Calculated properties

* SiO2 on strained Si0.75Ge0.25(110), lattice-matched in-plane to Si, Si dangling bond (backed by three Si, a centre of the Pb family) with added F near the interface, Si0.75Ge0.25 side of interface 2, d = 0.8 Å: HISS (remark: one site in one model; shallow levels aren't counted; a lower structure may be missing) stable charge state q for E_F anywhere in the Si0.75Ge0.25 band gap 0.00 e
* a Si dangling bond (backed by two Ge and one Si) with added S near the interface of HfO2/SiO2 on Si0.75Ge0.25(001) strained to Si, 0.6 Å into the Si0.75Ge0.25 from interface 4, the lower (001) face of Si0.75Ge0.25 against SiO2: r²SCAN (remark: one site in one model; shallow levels aren't counted; a lower structure may be missing; the passivant also bonds to other atoms) stable charge state q for E_F anywhere in the Si0.75Ge0.25 band gap -1 e